Calculated properties

According to r2SCAN50, Tl2SnSeTe in P21/m has a R(589 nm) of 29.62 %, a n(589 nm) of 3.388, a k at 589 nm of 0.000, a n(193 nm) of 1.667 and a k at 193 nm of 2.391.
At the DFT-r2SCAN level, YNi2O6 in P-31m shows a R(589 nm) of 33.87 %, a n(589 nm) of 3.414, a k at 589 nm of 1.080, a n(193 nm) of 1.263 and a k at 193 nm of 0.880.
According to DFT-PBEsol, Rb2TeO2F4 in I4/m (-1.5% uniaxial strain along [100]) has a R(589 nm) of 5.615 %, a n(589 nm) of 1.621, a k at 589 nm of 0.000, a n(193 nm) of 1.510 and a k at 193 nm of 0.162.
According to DFT-PBEsol, Ti4RuAu in P4/mmm (uniaxial strain ε = +2.4% along [001]) has a R(589 nm) of 61.33 %, a n(589 nm) of 3.690, a k at 589 nm of 4.021, a n(193 nm) of 1.146 and a k at 193 nm of 2.402.
According to DFT-PBEsol, Ta2Ir3Co3 in Pm has a R(589 nm) of 58.57 %, a n(589 nm) of 4.801, a k at 589 nm of 3.563, a n(193 nm) of 1.383 and a k at 193 nm of 2.530.
At the DFT-r2SCAN level, Zr2S3 in C2/m (-2.25% uniaxial strain along [100], other dimensions held) shows a R(589 nm) of 33.07 %, a n(589 nm) of 1.441, a k at 589 nm of 1.629, a n(193 nm) of 2.267 and a k at 193 nm of 1.722.
According to DFT-PBEsol, ZrIrCuAl in F-43m has a R(589 nm) of 49.84 %, a n(589 nm) of 3.881, a k at 589 nm of 2.670, a n(193 nm) of 1.659 and a k at 193 nm of 2.487.
According to DFT-PBEsol, SrNbF6 in Fm-3m has a R(589 nm) of 3.029 %, a n(589 nm) of 1.421, a k at 589 nm of 0.003 and a k at 193 nm of 0.043.
According to DFT-PBEsol, K2TiFCl4 in P4/mmm has a R(589 nm) of 8.122 %, a n(589 nm) of 1.797, a k at 589 nm of 0.004, a n(193 nm) of 1.818 and a k at 193 nm of 0.539.
At the r2SCAN-L level, WMn2Ge in P4/mmm ((001) in-plane biaxial strain of +0.75%) shows a R(589 nm) of 63.83 %, a n(589 nm) of 3.959, a k at 589 nm of 4.380, a n(193 nm) of 1.511 and a k at 193 nm of 2.766.
According to DFT-PBEsol, BaCa2CuSi2O8 in P-3m1 has a R(589 nm) of 10.56 %, a n(589 nm) of 1.917, a k at 589 nm of 0.253, a n(193 nm) of 2.470 and a k at 193 nm of 0.597.
According to DFT-r2SCAN, TaPt in Pm-3m has a R(589 nm) of 82.63 %, a n(589 nm) of 0.653 and a k at 589 nm of 3.508.
At the DFT-PBEsol level, B19 MoIr in Pmma shows a R(589 nm) of 58.28 % and a n(193 nm) of 1.095.
At the DFT-PBEsol level, Hg2Zn2S3Te in P4mm shows a R(589 nm) of 33.32 %, a n(589 nm) of 3.433, a k at 589 nm of 0.972, a n(193 nm) of 1.694 and a k at 193 nm of 2.130.
At the mBEEF level, LuCuCoP2 in I-4m2 shows a R(589 nm) of 45.13 %, a n(589 nm) of 2.933, a k at 589 nm of 2.431, a n(193 nm) of 2.123 and a k at 193 nm of 2.079.
At the DFT-r2SCAN level, MgHfNbAg in P4mm shows a R(589 nm) of 63.23 %, a n(589 nm) of 2.462, a k at 589 nm of 3.847, a n(193 nm) of 1.196 and a k at 193 nm of 1.911.
At the mTASK level, CsAgCdS2 in I-4m2 shows a R(589 nm) of 13.03 %, a n(589 nm) of 2.130, a k at 589 nm of 0.000, a n(193 nm) of 2.514 and a k at 193 nm of 0.634.
According to DFT-PBEsol, LaCo2SiN in Cmcm (keeping the LaMn2SiN lattice) has a R(589 nm) of 52.53 %, a n(589 nm) of 2.790, a k at 589 nm of 3.024, a n(193 nm) of 1.799 and a k at 193 nm of 1.717.
According to DFT-PBEsol, MgPtGa in P63/mmc has a R(589 nm) of 69.61 %, a n(589 nm) of 1.417, a k at 589 nm of 3.579, a n(193 nm) of 1.588 and a k at 193 nm of 1.685.
At the DFT-r2SCAN level, PtCo3Al4 in P4/mmm (uniaxial strain ε = +0.75% along [110]) shows a R(589 nm) of 45.92 %, a n(589 nm) of 2.530, a k at 589 nm of 2.500, a n(193 nm) of 2.381 and a k at 193 nm of 2.170.
At the TASK level, Au2Ag2Ga in P4/mbm shows a R(589 nm) of 82.91 %, a n(589 nm) of 0.926, a k at 589 nm of 4.239, a n(193 nm) of 1.118 and a k at 193 nm of 1.420.
At the DFT-r2SCAN level, Ru2PO5 in I41/amd (on the lattice of Fe2PO5) (remark: doubtful) shows a R(589 nm) of 22.40 % and a n(589 nm) of 2.640.
At the DFT-PBEsol level, Y2FeC in Immm (spins alternating (110) planes) shows a R(589 nm) of 43.19 %, a n(589 nm) of 2.198, a k at 589 nm of 2.291, a n(193 nm) of 1.450 and a k at 193 nm of 1.430.
At the DFT-PBEsol level, Bi2O2Te in I4/mmm shows a R(589 nm) of 47.12 %, a n(589 nm) of 4.948, a k at 589 nm of 1.431, a n(193 nm) of 1.304 and a k at 193 nm of 1.880.
At the rMS-RPBEl level, AgVS2 in P63/mmc shows a R(589 nm) of 37.03 %, a n(589 nm) of 2.516, a k at 589 nm of 1.903, a n(193 nm) of 1.076 and a k at 193 nm of 1.748.
According to DFT-HSE06, MoAsF6 in R-3 has a R(589 nm) of 7.452 %, a n(589 nm) of 1.751, a k at 589 nm of 0.000, a n(193 nm) of 2.241 and a k at 193 nm of 0.809.
At the DFT-r2SCAN level, LaReIn5 in P4/mmm shows a R(589 nm) of 50.36 %, a n(589 nm) of 3.596, a k at 589 nm of 2.802, a n(193 nm) of 1.078 and a k at 193 nm of 2.523.
At the DFT-PBEsol level, Zr6GaSi in P-6m2 shows a R(589 nm) of 57.36 %, a n(589 nm) of 3.356, a k at 589 nm of 3.537, a n(193 nm) of 1.478 and a k at 193 nm of 2.592.
At the DFT-PBEsol level, Ta3Fe5 in R32 shows a R(589 nm) of 62.98 %, a n(589 nm) of 3.974, a k at 589 nm of 4.266, a n(193 nm) of 1.228 and a k at 193 nm of 2.740.
According to DFT-PBEsol, SrW2O6 in C2/m has a R(589 nm) of 18.28 %, a n(589 nm) of 2.239, a k at 589 nm of 0.684, a n(193 nm) of 1.728 and a k at 193 nm of 0.744.
According to OFR2, VTi2Si3C6 in P3m1 has a R(589 nm) of 40.20 %, a n(589 nm) of 4.144, a k at 589 nm of 1.122, a n(193 nm) of 1.972 and a k at 193 nm of 1.712.
According to revTPSS, VCrIr6 in P4/mmm has a R(589 nm) of 66.92 %, a n(589 nm) of 4.600, a k at 589 nm of 4.926, a n(193 nm) of 1.000 and a k at 193 nm of 2.171.